DFT results

PBEsol ΔSCF on HSE06 geometries run on nitrided SiO2 on the polar faces of 4H-SiC, Si atom (bonded to 1 H at 1.79 Å and 3 C at 1.84 to 1.85 Å; bonded to the added H; 5.9 Å into the 4H-SiC from the interface at the Si face (0001) of 4H-SiC) at interstitial H (charge +1; 4.5 Å into the 4H-SiC from the interface at the Si face (0001) of 4H-SiC) in a stack (remark: atoms' shifts narrowly missed their lab check; one small model of the interface; the frozen core made Si's shifts 12% too large in test molecules) finished: Si 2p CLS vs. the same atom with the defect absent = 1.08 eV, initial-state component of the Si 2p CLS vs. the same atom in the defect-free cell = 1.15 eV, final-state term of ΔEB(Si 2p) relative to the same atom in the defect-free model = -0.07 eV
r2SCAN ΔSCF run on diamond cubic Si [Fd-3m], As on Si's site next to Ge on Si's site, charge +1, atom: Si with 3 Si at 2.35 to 2.36 Å and 1 As at 2.41 Å, 2.4 Å from the defect (remark: such values missed their lab check; one k-point can split like atoms by about 0.3 eV; the frozen core may make Si's shifts 10 to 20% too large) finished: EB(Si 2p) − EB(Si 2p, perfect crystal) = 0.78 eV, initial-state contribution to the Si 2p core-level shift relative to the perfect crystal = 0.80 eV, core-hole screening component of the silicon 2p XPS chemical shift vs. the defect-free crystal = -0.02 eV
r2SCAN ΔSCF on HSE06 geometries run on SiO2 on Si(001) under 1.5% biaxial tension, Si atom (bonded to 1 H at 1.68 Å and 4 Si at 2.35 to 2.51 Å; bonded to the added H; 7.8 Å into the Si from the interface) at interstitial H (charge -1; 8.8 Å into the Si from the interface) in a stack (remark: atoms' shifts narrowly missed their lab check; one small model of the interface; the frozen core made Si's shifts 12% too large in test molecules) finished: Si 2p CLS vs. the same atom with the defect absent = -0.46 eV
PBEsol ΔSCF on HSE06 geometries run on SiO2 on InGaZnO4 (both amorphous, model 2), Si atom (bonded to 3 O at 1.63 to 1.64 Å and 1 N at 1.70 Å; bonded to the added N; 5.7 Å into the amorphous SiO2 from the interface) at an O vacancy with added NH (charge 0; 6.3 Å into the amorphous SiO2 from the interface) in a stack (remark: atoms' shifts narrowly missed their lab check; one small model of the interface; the frozen core made Si's shifts 12% too large in test molecules) finished: Si 2p core-level shift with respect to the mean binding energy in the interior of a-SiO2 without the defect = -0.13 eV, initial-state component of the Si 2p binding-energy shift, referenced to the average peak position inside the pristine a-SiO2 = -0.02 eV, ΔBE(Si 2p), final-state component, w.r.t. avg. BE inside defect-free a-SiO2 = -0.11 eV